formula  symmetry  case  theory  remark  result
CGe4Sn3  P3m1  -  HSE03  -  density of states within about 0.2 eV of the Fermi level 0.099 states/eV per atom
D022 NbNi3  -  uniaxial strain ∥ [001]: +1%  r2SCAN+rVV10  -  density of states within about 0.2 eV of the Fermi level 0.394 states/eV per atom; mean Fermi velocity 4.233 10⁵ m/s; energy relative to the unstrained cell 0.818 meV/atom; uniaxial stress, positive in tension 2.259 GPa
AlB2-type titanium diboride  -  (10-10) plane strained biaxially by +2.4%  r2SCAN-L  -  density of states within about 0.2 eV of the Fermi level 0.147 states/eV per atom; energy relative to the unstrained cell 17.74 meV/atom; mean in-plane stress, positive in tension 13.71 GPa
Ag2SrZn2  I4/mmm  -  PBEsol+D3  -  density of states within about 0.2 eV of the Fermi level 0.462 states/eV per atom
CdCu2PbS2Te2  Fmm2  at p = 2 GPa  PBEsol  -  density of states within about 0.2 eV of the Fermi level 0.328 states/eV per atom
Ir2NiTa  I-4m2  -  HSE12s  -  density of states within about 0.2 eV of the Fermi level 0.711 states/eV per atom; mean Fermi velocity 3.140 10⁵ m/s
vanadium (V)  Im-3m  uniaxial strain ∥ [111]: -1.5%  r²SCAN  doubtful: the average over energy may be far from the value at the Fermi level itself, and can even change the other way  density of states within about 0.2 eV of the Fermi level 1.681 states/eV per atom
AlNi2Sc  P4/mmm  -  LDA  -  density of states within about 0.2 eV of the Fermi level 0.647 states/eV per atom; mean Fermi velocity 4.382 10⁵ m/s
ZnMoN2  P63mc  +3% biaxial strain in the (10-10) plane, other dimensions held  LDA  -  density of states within about 0.2 eV of the Fermi level 0.052 states/eV per atom
CuPdRhTi  Pmmm  -  r²SCAN  -  density of states within about 0.2 eV of the Fermi level 0.229 states/eV per atom; mean Fermi velocity 3.646 10⁵ m/s; shear modulus (Hill average) 89.81 GPa; Young's modulus (Hill average) 234.9 GPa; Poisson's ratio (Hill average) 0.308; longitudinal speed of sound in a polycrystal 5.779 km/s
Al3BSb4  R3m  -  SCAN+rVV10  -  density of states within about 0.2 eV of the Fermi level 0.033 states/eV per atom
Ag2Ba4CoCuN2  I4/mmm  -  BEEF-vdW  -  density of states within about 0.2 eV of the Fermi level 0.574 states/eV per atom
AgPd3  Pm-3m  (001) plane strained biaxially by -1.5%  PBEsol  -  density of states within about 0.2 eV of the Fermi level 1.021 states/eV per atom; energy relative to the unstrained cell 3.836 meV/atom; mean in-plane stress, positive in tension -2.814 GPa
Co2PdSn4  R-3m  -  r2SCAN-L  -  density of states within about 0.2 eV of the Fermi level 0.613 states/eV per atom
HfZr2  P6/mmm  -1.5% biaxial (0001) strain at constant perpendicular cell length  AM05  -  density of states within about 0.2 eV of the Fermi level 0.728 states/eV per atom; mean Fermi velocity 4.087 10⁵ m/s; energy relative to the unstrained cell 8.601 meV/atom; mean in-plane stress, positive in tension -4.230 GPa
CMo3NZr  Imm2  -  vdW-DF-cx  -  density of states within about 0.2 eV of the Fermi level 0.516 states/eV per atom